Computed values

| formula | symmetry | system | method | result |
|---|---|---|---|---|
| AlB2-type ThSi₂ | - | (101̄1) surface plane, thickness t = 10.7 Å | r2SCAN | mean nearest-neighbour distance 2.609 Å; slab thickness between the outermost nuclei 9.090 Å; smallest interatomic separation 2.380 Å |
| ordered Hf₀.₂₅Zr₀.₂₅Ti₁.₅Ge | Amm2 | - | MS-PBEl | E_f -0.67 eV/atom |
| CrBr₂ | P4₂/mnm | (001) surface plane, thickness t = 7.5 Å | r2SCAN | mean nearest-neighbour distance 2.554 Å; slab thickness between the outermost nuclei 5.554 Å; smallest interatomic separation 2.488 Å |
| PtGaSi | P4/nmm | - | r2SCAN+D3(BJ)-ATM | D(E) averaged from about 0.4 eV below to about 0.4 eV above EF 0.316 states/eV per atom |